At the HSE06 on r2SCAN+rVV10 geometries level, a freestanding HfO2 membrane with (011) faces and 8 cation layers, derived from the polar oIII polymorph (Pca2_1) (polarization along c, 2 F⁻ adsorbed on the positive surface and 2 O replaced by F on the negative surface per 37 Å² cell) (remark: not checked against measurements; the bare film is only metastable; it may have no barrier to the lower form; only metastable) shows a Δ(E_vac − E_VBM) relative to the bare film (bulk VBM, mean of the two faces) of -0.27 eV.